## W(110) (clean surface), HfCl4 adsorbed on a full inhibitor layer of (3-aminopropyl)triethoxysilane (bound by APTES → SiC7H18NO2* + C2H5O*; 1.3 per nm²), surface cell area 1.48 nm²
rev-vdW-DF2//r²SCAN+rVV10 results
remark: not checked against measurements; the adsorbed precursor has a lower state, perhaps behind a barrier; the reference layer relaxed to a lower form
non-dissociative adsorption energy (negative if bound): -0.45 eV

## amorphous SiO2 with 4.1 OH/nm², (cyclopentadienyl)tris(dimethylamido)hafnium adsorbed on a full inhibitor layer of (dimethylamino)dimethyl(octyl)silane (bound by SiMe2(nOct)(NMe2) + H* → SiC10H23* + C2H7N; 2.8 per nm²), surface cell area 1.45 nm²
optB88-vdW//r²SCAN+rVV10 results
remark: not checked against measurements; one patch of a glass that a learned potential made; the slab has a lower form
non-dissociative adsorption energy (negative if bound): -1.44 eV

## Cu(111) (clean surface), bis(hexafluoroacetylacetonato)copper adsorbed on a full inhibitor layer of aniline (bound by aniline → C6H6N* + ½ H2; 5.4 per nm²), surface cell area 1.48 nm²
r²SCAN+rVV10 results
remark: not checked against measurements; crowded by its periodic images
non-dissociative adsorption energy (negative if bound): -1.04 eV

## Ru(0001) (clean surface), tricarbonyl(trimethylenemethane)ruthenium adsorbed on a full inhibitor layer of butylsilane (bound by SiH3(nBu) → SiC4H10* + H2; 6.3 per nm²), less one molecule per cell,, surface cell area 1.57 nm²
r²SCAN+rVV10 results
remark: not checked against measurements; the reference layer relaxed to a lower form
non-dissociative adsorption energy (negative if bound): -0.42 eV

## clean TiN(100) surface, tricarbonyl(trimethylenemethane)ruthenium adsorbed on a full inhibitor layer of pentanenitrile (bound by BuCN → C5H8N* + ½ H2; 2.8 per nm²), surface cell area 1.78 nm²
r²SCAN+rVV10 results
remark: not checked against measurements; its electronic state is in doubt
non-dissociative adsorption energy (negative if bound): -0.88 eV

## hydroxylated monoclinic HfO2(-111) surface with 2.3 terminal and 2.3 bridging OH groups per nm², MoCl5 adsorbed on a full inhibitor layer of aniline (bound by aniline + OH* → C6H6N* + H2O; 4.6 per nm²), surface cell area 1.31 nm²
rev-vdW-DF2//r²SCAN+rVV10 results
remark: not checked against measurements
non-dissociative adsorption energy (negative if bound): -0.55 eV

## bare Co(0001), dicobalt hexacarbonyl tert-butylacetylene adsorbed, 1.47 nm² cell
rev-vdW-DF2//r²SCAN+rVV10 results
remark: this method missed its lab check on desorption
non-dissociative adsorption energy (negative if bound): -4.37 eV

## bare Mo(110), (cyclopentadienyl)indium adsorbed on a full inhibitor layer of (dimethylamino)trimethylsilane (bound by SiMe3(NMe2) → SiC5H14N* + ½ H2; 2.0 per nm²), 1.54 nm² cell
optB88-vdW//r²SCAN+rVV10 results
remark: not checked against measurements; it binds more strongly between the inhibitors
non-dissociative adsorption energy (negative if bound): -0.51 eV

## product state of O-H* + Ru(cymene)(chd) → O-Ru(cymene)(chd·H)* on amorphous Ta2O5 with 4.7 OH per nm², H2 adsorbed, surface cell area 1.27 nm²
optB88-vdW//r²SCAN+rVV10 results
remark: not checked against measurements; one patch of a glass that a learned potential made; the slab has a lower form
non-dissociative adsorption energy (negative if bound): -0.16 eV

## amorphous MoO3 with 4.1 OH/nm² (model of the native oxide on Mo), bis(ethylcyclopentadienyl)ruthenium adsorbed on a full inhibitor layer of pyridine (bound by pyridine → C5H4N* + H*; 2.0 per nm²), surface cell area 1.46 nm²
optB88-vdW//r²SCAN+rVV10 results
remark: not checked against measurements; a structure isn't fully relaxed; one patch of a glass that a learned potential made
non-dissociative adsorption energy (negative if bound): -1.34 eV

## clean CoSi2(111) terminated by a Si-Co-Si trilayer, MoCl5 adsorbed on a full inhibitor layer of butanethiol (bound by BuSH → C4H9S* + H*; 3.6 per nm²), less one molecule per cell,, surface cell area 1.10 nm²
r²SCAN+rVV10 results
remark: not checked against measurements
non-dissociative adsorption energy (negative if bound): -2.59 eV